First-principles data

crystal, case, theory, remark, excess stress per surface in the direction of the 5.01 Å cell edge (positive values tensile) [N/m], excess stress per surface transverse to the 5.01 Å cell edge (positive values tensile) [N/m], magnitude of the excess shear stress per face along the 5.01 Å cell edge [N/m]
"freestanding (001)-oriented HfO2 thin film 6 cation layers thick, cut from the ferroelectric orthorhombic Pca2_1 phase", "bulk P ∥ c, clean slab, +/− faces set by P as cut", r2SCAN+rVV10, "not checked against measurements; the film left that phase as it relaxed, and what it became depends on the search", 0.81, 4.65, 5.64